Task: estimate the r2SCAN meta-GGA result for Sc2NiAl (space group P4/mmm).
Answer: near-Fermi-level density of states (DOS, window half-width ≈ 0.2 eV) 0.556 states/eV per atom and Fermi-surface average of vF 3.974 10⁵ m/s